Calculated properties

According to DFT-r2SCAN, Ca3MnP3 in Imm2 has a Bader partial charge averaged over Ca sites of 1.43 e, a Bader partial charge averaged over Mn sites of 0.74 e and a Bader partial charge averaged over P sites of -1.68 e.
According to r2SCAN+U shifted to the HSE06 gap, SrCuCoF6 in C2 has a n at 589 nm along the indicatrix axis 29° from the crystallographic c axis of 1.46, a refractive index at 589 nm in a direction 31° from the a axis of 1.50 and a refractive index along the b axis at 589 nm of 1.50.
According to DFT-r2SCAN, HfTi2Ni3PdAs4 in Pm has a per-atom electron population of the occupied Hf(5d) states of 3.2, a Hf 5d-band center vs. EF (occupied states) of -3.30 eV, a per-atom electron population of the occupied Ti(3d) states of 2.9, a Ti 3d-band center vs. EF (occupied states) of -2.38 eV, a per-atom electron population of the occupied Ni(3d) states of 8.9 and a Ni 3d-band center vs. EF (occupied states) of -2.35 eV.
According to DFT-r2SCAN, La2Rh4GeSb3 in P-4m2 has a magnetization M of 0.07 μ_B/atom.
At the r2SCAN+U level, BiNiF5 in C2/c shows an electron density-of-states effective mass of 6.5 m₀, an effective density of states in the conduction band at room temperature of 4.2e+20 cm^-3, an energy offset of the next same-spin conduction band of 0.27 eV, an effective hole mass of 2.7 m₀, a DOS effective mass m*_DOS (holes) of 3.7 m₀ and an effective valence band density of states (300 K) of 1.8e+20 cm^-3.
According to r2SCAN+rVV10, Sc5Te8 in C2/m has a stiffness coefficient c44 of 20.0 GPa, a stiffness coefficient c55 of 23.3 GPa, a stiffness coefficient c66 of 22.7 GPa, a stiffness coefficient c15 of 0.5 GPa, a stiffness coefficient c25 of -5.6 GPa and a stiffness coefficient c35 of 3.4 GPa.
According to r2SCAN+rVV10, PrTbH2I4 in P-6m2 has a shortest Pr–H distance of 2.35 angstrom, a shortest Tb–H distance of 2.35 angstrom, a shortest Tb–I distance of 3.14 angstrom and a shortest Pr–I distance of 3.22 angstrom.
At the r2SCAN+SOC level, Y2Ni9In in Cmmm shows a MAE per unit volume of 0.084 MJ/m³, a magnetic anisotropy energy (MAE) of 0.030 meV per magnetic atom and a spin magnetization of 0.13 T.
At the DFT-r2SCAN level, ScNiAs in Pnma shows a density of states at the Fermi level of 0.049 per eV per atom.
According to r2SCAN+rVV10, Hg3ZrS2Cl6 in P21/c has a hole mass 2° off the a-axis of 1.8 m₀, an effective mass of holes in the b direction of 4.7 m₀ and a mh at 2° to the (001) plane normal of 8.2 m₀.
At the r2SCAN+U level, CsPuO4 in P21/c shows an electric field gradient (EFG) Vzz at cesium nuclei of -6.09 ×10²¹ V/m², an electric field gradient asymmetry η at the cesium nucleus of 0.73, an unsigned quadrupole coupling constant (QCC) of Cs of 0.505 MHz and a frequency of the uppermost Cs NQR line of 0.102 MHz.
At the r2SCAN+rVV10 level, matlockite-type BaBrF in P4/nmm shows an electric field gradient (EFG) Vzz at barium nuclei of 3.27 ×10²¹ V/m², an electric field gradient asymmetry η at the barium nucleus of 0.00, an unsigned quadrupole coupling constant (QCC) of Ba of 18.6 MHz, a frequency of the uppermost Ba NQR line of 9.32 MHz, an electric field gradient (EFG) Vzz at bromine nuclei of -1.72 ×10²¹ V/m² and an electric field gradient asymmetry η at the bromine nucleus of 0.00.
At the DFT-r2SCAN level, Ba6Au3N2 in I4/mmm shows an imaginary part of the interband dielectric function at 3 eV of 2.8 and an imaginary part of the interband dielectric function at 5 eV of 5.6.
According to DFT-r2SCAN, La3GaSi in P21/m has a N_5d(EF) of La in states/(eV·La atom) of 0.66, a N_4f(EF) of La in states/(eV·La atom) of 0.061, a N_4s(EF) of Ga in states/(eV·Ga atom) of 0.012, a N_4p(EF) of Ga in states/(eV·Ga atom) of 0.21 and a N_3p(EF) of Si in states/(eV·Si atom) of 0.090.
At the r2SCAN+U level, ZnMn3O6 in P21/c shows an atomic volume of 10.1 Å^3/atom.
According to r2SCAN+rVV10, PaP2S6 in P42/m has a shortest P–S distance of 2.01 angstrom and a shortest Pa–S distance of 2.78 angstrom.
According to DFT-r2SCAN, Zr2Pd2Bi in P4/mbm has a λ_dip (reflectance) of 630 nm and a reflectivity at the dip of 54 %.
According to DFT-r2SCAN, Ag4Zn2Al in Cmmm has a real permittivity ε′ at 633 nm of -10 and an imaginary part of the dielectric function at 633 nm of 16.
At the DFT-r2SCAN level, Pr7Ni3 in P63mc shows a stiffness coefficient c11 of 61.8 GPa, a stiffness coefficient c12 of 46.6 GPa, a stiffness coefficient c13 of 33.9 GPa, a stiffness coefficient c33 of 68.2 GPa and a stiffness coefficient c44 of 10.8 GPa.
According to DFT-r2SCAN, Ba3SrPt8 in R3m has a λ_dip (reflectance) of 420 nm and a reflectivity at the dip of 36 %.
At the r2SCAN+U level, CoInF6 in P-1 shows a magnetization M of 0.00 μ_B/atom.
At the DFT-r2SCAN level, ScMg2TiCu4 in P4/mmm shows a shear elastic modulus of 49.7 GPa, a Young modulus of 128 GPa, a Poisson's ratio of 0.28, a crystal density of 5.41 g cm⁻³, a bulk modulus −V(∂P/∂V) of 98.0 GPa and a universal elastic anisotropy index of 0.88.
According to DFT-r2SCAN, W2CuP3 in C2/m has a ΔHf of -0.29 eV atom⁻¹.
At the r2SCAN+rVV10 level, BaAg2Te2 in P-1 shows a per-atom electron population of the occupied Te(5p) states of 5.1 and a DOS-weighted average of E − E_VBM over occupied Te 5p states of -2.43 eV.